First-principles data

With HSE06-D3(BJ)//r2SCAN+rVV10, we obtain for the reaction Hf* + 4 F* + Ga(NMe2)3(g) → Hf vacancy + HfF3(NMe2)(g) + GaF(NMe2)2(g) at a top Hf atom (originally bonded to 6 F; already out on the surface, 6.3 Å from its lattice site) on F-terminated m-HfO₂(1̄11) (18.3 F nm⁻²) (in a rebuilt form of the surface, 1.31 nm² cell) (remark: r2SCAN+rVV10 missed its lab check on which materials etch; the surface has many rebuilt forms, and lower ones may exist; the surface is metastable, as it has a lower form) an overall reaction energy, normalised to the number of atoms removed of 2.82 eV.

With rev-vdW-DF2//r2SCAN+rVV10, we obtain for the reaction Ga* + 3 F* + 3 SiBr4(g) → GaBr3(g) + 3 SiFBr3(g) at the added Ga atom (originally bonded to 6 F) on GaF₃(011̄2) plus one GaF₃ unit (2.01 nm² cell) (remark: r2SCAN+rVV10 missed its lab check on which materials etch) an overall reaction energy, normalised to the number of atoms removed of -0.81 eV.

With RPBE//r2SCAN+rVV10, we obtain for the reaction Al* + 3 F* + CF3COOH(g) → AlF2(CF3COO)(g) + HF(g) at the added Al atom (originally bonded to 5 F) on defective α-AlF₃(011̄2) surface with one AlF₃ added as an ad-unit (1.92 nm² cell) (remark: r2SCAN+rVV10 missed its lab check on which materials etch) an overall reaction energy, normalised to the number of atoms removed of 1.74 eV.

With HSE06-D3(BJ)//r2SCAN+rVV10, we obtain for the reaction Sn* + 4 F* + 2 CO(g) → Sn vacancy + SnF4(CO)2(g) at a top Sn atom (originally bonded to 6 F) on (001) SnF₄ (1.65 nm² cell) (remark: not checked against measurements) an overall reaction energy, normalised to the number of atoms removed of 3.56 eV.

Calculations on the etch reaction 1/2 Y2O3(s) + 3 HCl(g) + 2 PMe3(g) → YCl3(PMe3)2(g) + 1.5 H2O(g) of solid Y₂O₃ (space group Ia-3) with rev-vdW-DF2//r2SCAN+rVV10 (remark: only r2SCAN+rVV10 has a lab check's verdict) yield an overall reaction energy, normalised to the number of atoms removed of -1.26 eV.

Calculations on the reaction Zn* + 2 F* + Hdmae(g) → Zn vacancy + ZnF(dmae)(g) + HF(g) (dmae = 2-dimethylaminoethoxide) at a top Zn atom (originally bonded to 5 F) on (110) ZnF₂ (1.65 nm² cell) with rev-vdW-DF2//r2SCAN+rVV10 (remark: r2SCAN+rVV10 missed its lab check on which materials etch) yield an overall reaction energy, normalised to the number of atoms removed of 2.83 eV.

Calculations on the reaction Zr* + 4 F* + 3 H2(g) → ZrH3F(g) + 3 HF(g) at the added Zr atom (originally bonded to 6 F) on β-ZrF₄(100) with one extra ZrF₄ unit (1.54 nm² cell) with r2SCAN+rVV10 (remark: this method missed its lab check on which materials etch) yield an overall reaction energy, normalised to the number of atoms removed of 9.14 eV.